Simulation summary

[PBE+D3(BJ)] AlB3As2P2 (#25): mass per unit volume = 3.144 g/cm^3, nearest-neighbor distance averaged over all atoms = 1.956 Å, a-axis lattice constant = 3.404 Å, b-axis length = 6.865 Å, lattice parameter c = 6.130 Å, average As-site bond length (first coordination sphere) = 2.001 Å